First-principles data

YInBr6 (C2); MACE-MPA-0+D3(BJ) (machine-learned potential); volume: 32.6 Å³ per atom